Calculated properties

1. H-covered 4H-SiC(000-1) with one adatom bound to each topmost C, etch step (*Si)3CH + HCl(g) → (*Si)2CH2 + *SiCl (HCl breaking the C-Si back bond), 0.98 nm² surface cell: RPBE//r2SCAN+rVV10 (remark: not checked against measurements; on the hexagonally stacked one of this polytype's two terraces) adsorption energy before reaction (negative if bound) 0.06 eV
2. biaxially strained (+1.5%) clean Si(001)-(2×1), reaction SiH2Cl2(g) → SiHCl2* + H* (dissociative adsorption) at the two atoms of one dimer (bare Si and bare Si), 2.44 nm² surface cell: transition-state theory on HSE06-D3(BJ)//r2SCAN+rVV10 (remark: r2SCAN+rVV10 missed its lab check on barriers) log10 of the rate of crossing the barrier in s⁻¹ (from the gas at 1 Torr, per free site, 400 °C) 3.7, log10 of the rate of crossing the barrier in s⁻¹ (from the gas at 1 Torr, per free site, 600 °C) 3.2, log10 of the rate of crossing the barrier in s⁻¹ (from the gas at 1 Torr, per free site, 800 °C) 2.9, log10 of the rate of crossing the barrier in s⁻¹ (from the gas at 1 Torr, per free site, 1000 °C) 2.8, log10 of the rate constant of crossing the barrier in s⁻¹ (from the adsorbed state, 400 °C) 11.3, log10 of the rate constant of crossing the barrier in s⁻¹ (from the adsorbed state, 600 °C) 11.5
3. CH$_{2}$C* dissociation into CH$_{2}$* and C* on the Si-terminated PtSi(011) surface (lattice parameters b < a < c): r2SCAN+rVV10//rev-vdW-DF2 (remark: the same calculation in rev-vdW-DF2 missed its lab check; the surface itself rearranges) activation barrier from the adsorbed reactant 2.33 eV
4. gas-phase reaction Ta(SiH3)F4 → TaF4 + SiH3: PBE0-D3(BJ) (remark: not checked against measurements) bond dissociation enthalpy at 298 K 219.4 kJ/mol, reaction entropy at 298 K and 1 bar 161 J/(mol K)
5. quartz (SiO$_{2}$) [P3$_{2}$21], $\mathrm{Ge_{Si}}$, charge -1, spin 1/2, about C1 symmetry, nucleus: O with 1 Si at 1.58 Å and 1 Ge at 1.81 Å, 1.81 Å from the atom with the most spin: HSE06 hybrid DFT (remark: a lower, rearranged state exists) isotropic ¹⁷O hyperfine coupling a -59.4 MHz, axial ¹⁷O hyperfine coupling b (A∥ = a + 2b) -3.32 MHz, quadrupole coupling eQVzz/h of ¹⁷O -6.10 MHz, field-gradient asymmetry η 0.30, net spin on the atom (in its Voronoi cell) 0.025 electrons, net s spin on the atom (in its PAW sphere) 0.006 electrons
6. the product complex of the gas-phase reaction Si(OCH3)3(CH2CH2CH3) + HOSiH2OSiH2OH → Si(OCH3)2(CH2CH2CH3)(OSiH2OSiH2OH) + CH3OH, singlet; second reactant: a molecular model of a pair of neighbouring silanols; surface modeled: silica: ωB97X-D3(BJ) H-O distance (bond that the reaction forms) 0.98 Å, H-O Mayer bond order (bond that the reaction forms) 0.94
7. initially bare CoSi2(111), ending in a Si-Co-Si trilayer, after adsorbing 8.2 F per nm², 1.10 nm² surface cell: r2SCAN+rVV10 work function 6.94 eV, change in work function from the unmodified surface 1.61 eV
8. MoS$_{2}$ monolayer covered by a parallel-oriented WS$_{2}$ monolayer in AbA BcB registry, planes listed from the bottom, A/B/C for anions, layers strained to share one in-plane unit cell, doped via symmetric top and back gates, Fermi-Dirac smearing of 300 K, atomic coordinates frozen: DFT-LDA (remark: not checked against measurements) share of the carriers on layer 1 from the bottom with 3×10¹³ holes per cm² 0.43, share of the carriers on layer 2 from the bottom with 3×10¹³ holes per cm² 0.57, share of the carriers on layer 1 from the bottom with 1×10¹³ holes per cm² 0.42, share of the carriers on layer 2 from the bottom with 1×10¹³ holes per cm² 0.58, share of the carriers on layer 1 from the bottom with 0.3×10¹³ holes per cm² 0.42, share of the carriers on layer 2 from the bottom with 0.3×10¹³ holes per cm² 0.58
9. orthorhombic Hf$_{0.5}$Zr$_{0.5}$O$_{2}$(100) slab supported on non-crystalline SiO$_{2}$, O vacancy (charge +2; 1.8 Å into the orthorhombic Hf0.5Zr0.5O2 from the interface; nearest its centre are O at 2.0 Å, O at 2.0 Å and Zr at 2.1 Å) in a stack: PBEsol on HSE06 geometries (remark: atoms' shifts narrowly missed their lab check; one small model of the interface; the alloy is an ordered stand-in) initial-state O 1s binding-energy shift caused by the defect (one atom 2.8 Å from the defect's centre) 0.36 eV, initial-state O 1s binding-energy shift caused by the defect (one atom 2.9 Å from the defect's centre, the lower in value of 2 sorts there) 0.20 eV, initial-state O 1s binding-energy shift caused by the defect (one atom 2.9 Å from the defect's centre, the higher in value of 2 sorts there) 0.48 eV, initial-state O 1s binding-energy shift caused by the defect (one atom 3.0 Å from the defect's centre, the lower in value of 2 sorts there) 0.27 eV, initial-state O 1s binding-energy shift caused by the defect (one atom 3.0 Å from the defect's centre, the higher in value of 2 sorts there) 0.35 eV, initial-state O 1s binding-energy shift caused by the defect (one atom 3.2 Å from the defect's centre) 0.53 eV
10. β-Ga$_{2}$O$_{3}$ (space group C2/m) doped with 6.3×10²⁰ cm⁻³ W substituting for 1.67% of the Ga, neutral dopants periodically arranged on C$_{s}$ sites with 6-fold oxygen coordination, undoped lattice constants from r2SCAN, SOC omitted: TASK on r2SCAN geometries (remark: not checked against measurements) magnetic moment per dopant 3 μB, magnetic moment on W 2.40 μB, magnetic moment on W's neighbors 0.00 μB
11. NH$_{2}$/NH-terminated a-Si$_{3}$N$_{4}$ (4.3 NH$_{2}$ nm⁻², 4.3 NH nm⁻²), Mg atom (bonded to 6 C, and to 2 N of the surface) of intact adsorbed MgCp2, surface coverage 0.86 nm⁻²: r2SCAN+rVV10 (remark: one small patch, and a learned potential made the glass; the surface is metastable, as it has a lower form; partly dissociated, with a bond stretched by over 18%) shortest bond length Mg-C 2.32 Å, longest bond length Mg-C 2.55 Å, shortest bond length Mg-N (to the surface) 2.18 Å, longest bond length Mg-N (to the surface) 2.24 Å, height above the adsorbate-free surface's top heavy atom 1.0 Å
12. clean Ge(111) 2×2 surface with Ge adatoms, reaction Si2H6(g) → SiH3* + SiH3* (dissociative adsorption; SiH3 goes to the Ge adatom and SiH3 to the Ge rest atom) at an adatom and the nearest rest atom (bare Ge and bare Ge), 1.66 nm² surface cell: transition-state theory on r2SCAN+rVV10 (remark: this method missed its lab check on barriers) log10 of the rate of crossing the barrier in s⁻¹ (from the gas at 1 Torr, per free site, 300 °C) -2.1, log10 of the rate of crossing the barrier in s⁻¹ (from the gas at 1 Torr, per free site, 400 °C) -1.4, log10 of the rate of crossing the barrier in s⁻¹ (from the gas at 1 Torr, per free site, 500 °C) -0.9, log10 of the rate constant of crossing the barrier in s⁻¹ (from the adsorbed state, 300 °C) 4.6, log10 of the rate constant of crossing the barrier in s⁻¹ (from the adsorbed state, 400 °C) 5.5, log10 of the rate constant of crossing the barrier in s⁻¹ (from the adsorbed state, 500 °C) 6.3
13. unbroken, regular Si-O bond in the vicinity of the a-SiO$_{2}$-on-a-InGaZnO$_{4}$ interface (model no. 2), 0.8 Å into the amorphous SiO2 from interface 2, total charge 0, reaction: Si-O + H2 → Si-H + H-O: r2SCAN+rVV10 (remark: one path at one site in one model; more than one step, with one saddle converged; not checked against measurements) forward barrier 1.77 eV, reverse barrier 0.29 eV
14. gas-phase reaction Ta(NtBu)(OiPr)3 → Ta(NtBu)(OiPr)2 + OiPr: a collision-limit estimate on r2SCAN-D4//PBE0-D3(BJ) (remark: not checked against measurements) log10 of an upper bound on the high-pressure rate constant in s⁻¹ (200 °C) -29.8, log10 of an upper bound on the high-pressure rate constant in s⁻¹ (300 °C) -20.7, log10 of an upper bound on the high-pressure rate constant in s⁻¹ (400 °C) -14.4
15. gas-phase reaction NiI → Ni + I: a collision-limit estimate on ωB97M-V//PBE0-D3(BJ) (remark: not checked against measurements; spin-orbit coupling is treated only roughly; a ground state's spin is unsure) log10 of an upper bound on the high-pressure rate constant in s⁻¹ (200 °C) -14.4, log10 of an upper bound on the high-pressure rate constant in s⁻¹ (300 °C) -9.3, log10 of an upper bound on the high-pressure rate constant in s⁻¹ (400 °C) -5.8
16. monoclinic ordered In$_{0.125}$Al$_{0.875}$N [Cm], $\mathrm{C_{Al}}$, chemically ordered alloy, 4b site, 4 N neighbors, mean bond length 1.89 Å: DD-RSH-CAM (remark: this method missed its lab check) highest stable charge 1 e, lowest stable charge -1 e